DFT results

Within r2SCAN+rVV10, the (010) facet of TlPb₂O₂Br (Cmcm) is found to have a depth of the valence band maximum below the vacuum level in semilocal DFT of 4.73 eV and an E_vac − E_CBM (semilocal DFT) of 2.38 eV. Within r2SCAN+rVV10, the (001) facet of YBi₂O₄I (P4/mmm) is found to have a depth of the valence band maximum below the vacuum level in semilocal DFT of 6.88 eV and an E_vac − E_CBM (semilocal DFT) of 5.03 eV. The (100) facet of GeO (Pnma) was studied in r2SCAN+rVV10, where its depth of the valence band maximum below the vacuum level in semilocal DFT equals 5.00 eV and its E_vac − E_CBM (semilocal DFT) equals 3.48 eV. The (100) facet of ZnBeO₂ (Pna2₁) was studied in r2SCAN+rVV10, where its depth of the valence band maximum below the vacuum level in semilocal DFT equals 6.70 eV and its E_vac − E_CBM (semilocal DFT) equals 3.18 eV.